At the AMSET without the carriers' screening of phonons (r²SCAN's bands fitted to HSE06's, with spin-orbit coupling) level, ordered Mg0.75Zn0.25Te (P-43m, no. 215) shows an AMSET-calculated electron mobility μ_e at 600 K of 76 cm² V⁻¹ s⁻¹, a peak n-type thermoelectric power factor S²σ at 600 K from AMSET of 6.4 μW/(cm K²), a Seebeck coefficient calculated with AMSET at 600 K and an electron concentration of 10¹⁹ cm⁻³ of -238 μV K⁻¹, a peak dimensionless figure of merit for electron carriers at 600 K with an assumed phonon thermal conductivity κ_ph of 0.30, an AMSET-calculated n-type mobility at 600 K along the axis with the second-highest mobility of 76 cm² V⁻¹ s⁻¹ and a polar optical phonon scattering rate of electrons in the pure crystal at 600 K of 96.9 per ps.